| compound | space group | system | theory | remark | net spin on all the Hf atoms [electrons] | net spin on all the N atoms [electrons] | net spin on all the O atoms [electrons] | net spin on all the Si atoms [electrons] |
|---|---|---|---|---|---|---|---|---|
| HfO2 | Pca21 | N on O's site next to Si on Hf's site, charge 0, spin 1/2, on the O site with 3 Hf at a mean 2.10 Å, about C1 symmetry | DD-PBE0 on HSE06 geometries | this charge is never the stable one; the electron may be partly the host's own | -0.01 | 0.84 | 0.18 | -0.01 |